solid Ce2(dme)3(hfac)6, molecular crystal, space group P21/c, 2 formula units per primitive cell, an ordered model of a disordered crystal by r2SCAN-D4//rev-vdW-DF2 (remark: the same calculation in rev-vdW-DF2 missed its lab check on differences between like compounds) → magnitude of the static lattice energy (vibrations neglected) 227.4 kJ/mol, heat of sublimation at 298 K (approximated as static energy − 2RT) 222.5 kJ/mol, D4 dispersion correction to the static sublimation energy 140.8 kJ/mol
solid Mn(C5H5)(C3H4)(CO)2 (C3H4 has SMILES C=C=C), molecular crystal, SG P21/c, 8 f.u./primitive cell by r2SCAN+rVV10//rev-vdW-DF2 (remark: the same calculation in rev-vdW-DF2 missed its lab check on differences between like compounds) → magnitude of the static lattice energy (vibrations neglected) 95.6 kJ/mol, heat of sublimation at 298 K (approximated as static energy − 2RT) 90.6 kJ/mol